First-principles data

* bare monoclinic ZrO2(-111), ordered monolayer of the phosphonic acid C12H11O3P (R-PO(OH)2 → RPO3H* + H*, R = biphenyl-4-yl, H* on a surface anion), 4.51 molecules per nm², 2 per cell: optB88-vdW on rev-vdW-DF2 geometries (remark: this kind of calculation missed its lab check; such changes were mostly too negative; a proton has passed between the heads, so the equation gives their average form) ΔWF upon coating (vacuum-level offset, band bending not included) -1.35 eV
* adsorbate-free Co(0001) surface, ordered monolayer of the alcohol C18H38O (R-OH → RO* + ½ H2, R = octadecyl), 4.76 molecules/nm², 1 per cell: BEEF-vdW on rev-vdW-DF2 geometries (remark: this kind of calculation missed its lab check; such changes were mostly too negative) change in work function after coating (Δφ) -1.94 eV
* bare (1-102) surface of α-Al2O3, ordered monolayer of the alcohol C4H10O (R-OH → RO* + H*, R = butyl, H* on a surface anion), 2.74 molecules/nm², 2 per cell: r²SCAN+rVV10 on rev-vdW-DF2 geometries (remark: this kind of calculation missed its lab check; such changes were mostly too negative; protons moved, so the layer isn't quite the equation's product) ΔWF upon coating (vacuum-level offset, band bending not included) -1.31 eV
* clean tetragonal W2N(001) with the β-Mo2N structure, ordered monolayer of the carboxylic acid C5H10O2 (R-COOH → RCOO* + ½ H2, R = butyl), 3.64 molecules/nm², 2 per cell: BEEF-vdW on rev-vdW-DF2 geometries (remark: this kind of calculation missed its lab check; such changes were mostly too negative) change in work function after coating (Δφ) -1.33 eV